the gas-phase dissociation Mo(NtBu)2H2 → Mo(NtBu)2H + H
functional: B2GP-PLYP-D3(BJ)//ωB97X-D3(BJ)
remark: not checked against measurements
BDE at 0 K: 3.13 eV